Computed values

[rev-vdW-DF2] reaction Ir(MeCp)(cod)(g) + 9/2 CH3OH(g) → Ir(s) + 7 C2H4(g) + 9/2 HCHO(g), cod: 1,5-cyclooctadiene (remark: this method missed its lab check, putting depositions too far uphill): ΔE_elec of reaction = 6.93 eV, Gibbs reaction energy at 200 °C, all gases at 1 bar each = 1.19 eV, Gibbs reaction energy at 300 °C, all gases at 1 bar each = 0.17 eV, Gibbs reaction energy at 400 °C, all gases at 1 bar each = -0.85 eV
[optB88-vdW//rev-vdW-DF2] reaction Rh(acac)(CO)2(g) + 3 HCOOH(g) → Rh(s) + 10 CO(g) + 13/2 H2(g), acac: acetylacetonate (remark: this method missed its lab check, putting depositions too far uphill): ΔE_elec of reaction = 11.25 eV, Gibbs reaction energy at 200 °C, all gases at 1 bar each = 1.09 eV, Gibbs reaction energy at 300 °C, all gases at 1 bar each = -0.64 eV, Gibbs reaction energy at 400 °C, all gases at 1 bar each = -2.38 eV
[rev-vdW-DF2] reaction 3 Hf(N(CH3)2)4(g) + 9/2 N2H4(g) → Hf3N4(s) + 12 CH3NCH2(g) + 15/2 H2(g) + 5 NH3(g) (remark: this method missed its lab check, putting depositions too far uphill): ΔE_elec of reaction = 2.92 eV, Gibbs reaction energy at 200 °C, all gases at 1 bar each = -10.63 eV, Gibbs reaction energy at 300 °C, all gases at 1 bar each = -12.91 eV, Gibbs reaction energy at 400 °C, all gases at 1 bar each = -15.20 eV
[r2SCAN+rVV10//rev-vdW-DF2] the reaction Ni(Me-amd)2(g) + 3/5 Si2H6(g) → Ni(s) + 6/5 [CH3][N]1[SiH]2[N]([CH3])[C]12[CH3](g) + 4/5 C2H6(g) + 8/5 CH2NH(g), Me-amd: N,N'-dimethylacetamidinate (remark: this method missed its lab check, putting depositions too far uphill): ΔE_elec of reaction = 0.62 eV, Gibbs reaction energy at 200 °C, all gases at 1 bar each = -0.87 eV, Gibbs reaction energy at 300 °C, all gases at 1 bar each = -1.19 eV, Gibbs reaction energy at 400 °C, all gases at 1 bar each = -1.50 eV
[RPBE//rev-vdW-DF2] overall reaction WO2Cl2(g) + 2NH3(g) = W(s) + N2(g) + 2HCl(g) + 2H2O(g) (remark: this method missed its lab check, putting depositions too far uphill): ΔE_elec of reaction = 2.60 eV, Gibbs reaction energy at 200 °C, all gases at 1 bar each = 1.12 eV, Gibbs reaction energy at 300 °C, all gases at 1 bar each = 0.86 eV, Gibbs reaction energy at 400 °C, all gases at 1 bar each = 0.60 eV
[r2SCAN+rVV10//rev-vdW-DF2] reaction Co(acac)3(g) + 4 SiH3Cl(g) → CoSi2(s) + 3 CH3CCH(g) + 2 SiCl2(g) + 6 CO(g) + 21/2 H2(g), acac: acetylacetonate (remark: this method missed its lab check, putting depositions too far uphill): ΔE_elec of reaction = 18.37 eV, Gibbs reaction energy at 200 °C, all gases at 1 bar each = 5.10 eV, Gibbs reaction energy at 300 °C, all gases at 1 bar each = 2.74 eV, Gibbs reaction energy at 400 °C, all gases at 1 bar each = 0.38 eV
[r2SCAN+rVV10//rev-vdW-DF2] the reaction Hf(N(CH3)2)4(g) + 1/2 Si2H6(g) → HfSi(s) + 4 CH3NCH2(g) + 7/2 H2(g) (remark: this method missed its lab check, putting depositions too far uphill): ΔE_elec of reaction = 5.34 eV, Gibbs reaction energy at 200 °C, all gases at 1 bar each = 0.86 eV, Gibbs reaction energy at 300 °C, all gases at 1 bar each = 0.07 eV, Gibbs reaction energy at 400 °C, all gases at 1 bar each = -0.72 eV
[rev-vdW-DF2] reaction 2 MoOCl4(g) + 3 SiH4(g) → Mo(s) + MoO2Cl2(g) + 3 SiCl2(g) + 6 H2(g) (remark: this method missed its lab check, putting depositions too far uphill): ΔE_elec of reaction = 0.49 eV, Gibbs reaction energy at 200 °C, all gases at 1 bar each = -3.05 eV, Gibbs reaction energy at 300 °C, all gases at 1 bar each = -3.72 eV, Gibbs reaction energy at 400 °C, all gases at 1 bar each = -4.40 eV
[rev-vdW-DF2] reaction Ti(CH3)2Cp2(g) + NH3(g) → TiN(s) + 2 CpH(g) + CH3(g) + CH4(g) (remark: this method missed its lab check, putting depositions too far uphill): ΔE_elec of reaction = 0.03 eV, Gibbs reaction energy at 200 °C, all gases at 1 bar each = -1.64 eV, Gibbs reaction energy at 300 °C, all gases at 1 bar each = -1.93 eV, Gibbs reaction energy at 400 °C, all gases at 1 bar each = -2.22 eV
[optB88-vdW//rev-vdW-DF2] reaction TiCpCl3(g) + 3 Al(C2H5)3(g) → TiAl(s) + AlCp(g) + AlCl3(g) + 9 C2H4(g) + 9/2 H2(g) (remark: this method missed its lab check, putting depositions too far uphill): ΔE_elec of reaction = 9.82 eV, Gibbs reaction energy at 200 °C, all gases at 1 bar each = 1.38 eV, Gibbs reaction energy at 300 °C, all gases at 1 bar each = -0.10 eV, Gibbs reaction energy at 400 °C, all gases at 1 bar each = -1.56 eV
[optB88-vdW//rev-vdW-DF2] the reaction Ni(iPr-amd)2(g) + AlH(CH3)2(g) → NiAl(s) + HiPr-amd(g) + CH3CHCH2(g) + CH3CCH(g) + CH3CN(g) + HCN(g) + 5/2 H2(g) + CH4(g), HiPr-amd: N,N'-diisopropylacetamidine, iPr-amd: N,N'-diisopropylacetamidinate (remark: this method missed its lab check, putting depositions too far uphill): ΔE_elec of reaction = 3.00 eV, Gibbs reaction energy at 200 °C, all gases at 1 bar each = -2.29 eV, Gibbs reaction energy at 300 °C, all gases at 1 bar each = -3.24 eV, Gibbs reaction energy at 400 °C, all gases at 1 bar each = -4.18 eV
[r2SCAN+rVV10//rev-vdW-DF2] the reaction 2 Ni(iPr-amd)2(g) + 6 Al(CH3)2Cl(g) → Ni2Al3(s) + 3 Al(CH3)Cl2(g) + 2 HiPr-amd(g) + 2 CH3CHCH2(g) + 2 CH3CCH(g) + 2 CH3CN(g) + 7/2 C2H2(g) + 2 HCN(g) + 12 H2(g), HiPr-amd: N,N'-diisopropylacetamidine, iPr-amd: N,N'-diisopropylacetamidinate (remark: this method missed its lab check, putting depositions too far uphill): ΔE_elec of reaction = 21.36 eV, Gibbs reaction energy at 200 °C, all gases at 1 bar each = 5.06 eV, Gibbs reaction energy at 300 °C, all gases at 1 bar each = 2.30 eV, Gibbs reaction energy at 400 °C, all gases at 1 bar each = -0.48 eV